LC-ωPBE-D3(BJ)/SMD//B3LYP-D4 gives aqueous-phase oxidation by H₂SO₅ of the Si-H bond in silicon modeled as a Si(SiH₃)₃-H cluster (3 additional explicit water molecules, 1 M preassociated etchant, single-step oxidation) (remark: this method missed its lab check; the change with temperature is unreliable; B3LYP-D4 and ωB97M-V disagree, so the saddle may be misplaced) a log10 of the Eyring rate constant per bond (s⁻¹) at 80 °C and 1 M preassociated etchant of -11.8 and a log10 of the Eyring rate constant per bond (s⁻¹) at 130 °C and 1 M preassociated etchant of -9.7.